Calculated properties

According to r2SCAN+rVV10, the (100) ScSbSe3 surface (Fddd, no. 70) (slab: large) has an adsorption energy of CO by the try's functional of -0.76 eV.
At the r2SCAN level, the (010) LiMg4RhF12 surface (P21212, no. 18) shows an adsorption energy of CO by the try's functional of -2.64 eV.
At the r2SCAN level, the (11-20) surface of LiSc6RhBr12 (R-3) shows an adsorption energy of CO by the try's functional of -0.58 eV and a length of the adsorbed CO's bond of 1.126 Å.
According to r2SCAN, the (110) CrSnF7 surface (C2221, no. 20) has an adsorption energy of CO by the try's functional of -0.92 eV and a length of the adsorbed CO's bond of 1.118 Å.
According to r2SCAN, the (010) AgAl2F7 surface (Imma, no. 74) has an adsorption energy of CO by the try's functional of -0.81 eV and a length of the adsorbed CO's bond of 1.135 Å.
At the r2SCAN level, the (10-110) surface of Y2AlRh2F15 (R-3c) shows an adsorption energy of CO by the try's functional of -2.31 eV and a length of the adsorbed CO's bond of 1.132 Å.
According to r2SCAN, the (01-12) surface of TlLuF6 (R-3) has an adsorption energy of CO by the try's functional of -0.63 eV.
According to r2SCAN, the (001) surface of Sr5Zr3F22 (P21212) has an adsorption energy of CO by the try's functional of -0.24 eV.
According to r2SCAN, the (101) AgCr2F7 surface (Imma, no. 74) has an adsorption energy of CO by the try's functional of -1.22 eV and a length of the adsorbed CO's bond of 1.134 Å.
At the r2SCAN level, the (111) surface of MnF2 (Fm-3m) shows an adsorption energy of CO by the try's functional of -0.33 eV and a length of the adsorbed CO's bond of 1.123 Å.
According to r2SCAN, the (001) Pb8Fe2O11 surface (P4/nnc, no. 126) has an adsorption energy of CO by the try's functional of -0.18 eV, an adsorption energy of H2O by the try's functional of -0.67 eV and an adsorption energy of CO less that of H2O by the try's functional of 0.49 eV.
At the r2SCAN level, the (11-20) NaSc6OsI12 surface (R-3, no. 148) shows an adsorption energy of CO by the try's functional of -0.58 eV and a length of the adsorbed CO's bond of 1.125 Å.
According to r2SCAN, the (01-12) MgSnF6 surface (R-3, no. 148) has an adsorption energy of CO by the try's functional of -0.39 eV.
At the r2SCAN level, the (010) SnSbF5 surface (Cc, no. 9) shows an adsorption energy of CO by the try's functional of -0.14 eV and a length of the adsorbed CO's bond of 1.126 Å.